DFT results

[PBEsol] SbGaAlP3 (Imm2): volumetric mass density = 3.730 g/cc, mean NN distance = 2.420 Å, unit cell dimension a = 3.906 Å, b = 3.918 Å, lattice parameter c = 18.11 Å, ⟨d⟩ from the Sb site to its 4 NNs = 2.700 Å
[rVV10] AsBi3 (Cm): volumetric mass density = 8.781 g/cc, mean NN distance = 2.933 Å, unit cell dimension a = 12.71 Å, b = 4.440 Å, lattice parameter c = 4.788 Å, angle between the a and c axes of the conventional cell = 100.6 deg
[PBE+D3(BJ)] HfSSe (P3m1): volumetric mass density = 7.008 g/cc, mean NN distance = 2.579 Å, unit cell dimension a = 3.656 Å, lattice parameter c = 5.928 Å, ⟨d⟩ from the Hf site to its 6 NNs = 2.601 Å
[PBEsol] BaSc2ZrO6 (P21/c): volumetric mass density = 4.544 g/cc, mean NN distance = 2.042 Å, unit cell dimension a = 10.69 Å, b = 5.213 Å, lattice parameter c = 5.466 Å, angle between the a and c axes of the conventional cell = 95.86 deg